Simulation summary

Within LDA, the (0 0 1) facet of bridgmanite (magnesium metasilicate) (space group Pnma, #62) (9.5 Å slab) is found to have an ionization potential of 6.99 eV. Within PBE, the (100) surface of Ga2AlP3 (space group I-4m2) (3.9 Å film) is found to have an ionization potential of 5.74 eV. Within r²SCAN, the (1 1 0) facet of HfPtS2Se2 (space group Imm2, #44) (15.8 Å slab) is found to have an ionization potential of 5.83 eV. Within PBE+D3(BJ), a sheet of Sb4SSe2Te3 (space group Cm) (2 layers) (remark: doubtful) is found to have an ionization potential of 4.65 eV. Within rev-vdW-DF2, the (1 1 0) facet of tetragonal germanium disulfide (space group I-42d, #122) (7.9 Å slab) is found to have an ionization potential of 6.33 eV. The (1 1 0) facet of cadmium telluride (9.4 Å slab) was studied in LAK, where its ionization potential equals 5.54 eV. Experiment gives the (110) surface of CdTe (F-43m) an ionisation energy of 5.78 eV ((110) face, photothreshold). The (1 0 0) facet of bismuth vanadate (space group P4/nbm, #125) (8.4 Å slab) was studied in r²SCAN+rVV10, where its ionization potential equals 7.17 eV. Within r²SCAN, the (1 1 0) facet of Sb2AsS2 (space group C2/m, #12) (3.7 Å slab) is found to have an ionization potential of 5.03 eV. A freestanding sheet of SnGeSe2 (space group Pmc21, #26) (2-layer stack) was studied in LDA (remark: doubtful), where its ionization potential equals 5.17 eV. The (110) surface of ZnO (space group F-43m) (9.7 Å film) was studied in LDA, where its ionization potential equals 6.29 eV. Experiment gives ZnO (P63mc) an ionisation energy of 7.82 eV (photothreshold). A freestanding sheet of chromium silicon telluride (space group R-3, #148) (layer count 1) was studied in r²SCAN+rVV10, where its ionization potential equals 5.22 eV. A sheet of PbSe was studied in PBE, where its ionization potential equals 4.50 eV.